Simulation summary

formula & symmetry & functional & result \\
\hline
Y3MgAgAu2Cd2 & Amm2 & r2SCAN & occupation n_4d per Cd atom 9.9; occupied Cd 4d band centre relative to EF -9.03 eV \\
Ti6In2Si & P-62m & r2SCAN & occupation n_3d per Ti atom 2.9; occupied Ti 3d band centre relative to EF -1.23 eV; occupation n_5s per In atom 1.2; occupied In 5s band centre relative to EF -5.96 eV; occupation n_5p per In atom 2.7; occupied In 5p band centre relative to EF -2.23 eV \\
Mo2CrFe3 & R-3m & r2SCAN & occupation n_4d per Mo atom 5.3; occupied Mo 4d band centre relative to EF -2.46 eV; occupation n_3d per Cr atom 5.2; occupied Cr 3d band centre relative to EF -2.34 eV; occupation n_3d per Fe atom 6.7; occupied Fe 3d band centre relative to EF -2.88 eV \\
Sr2CeNpN4 & P2/m & r2SCAN & occupation n_5f per Np atom 3.8; mean energy of the filled neptunium 5f states measured from the valence band edge -1.00 eV; occupation n_2p per N atom 4.2; mean energy of the filled nitrogen 2p states measured from the valence band edge -2.45 eV \\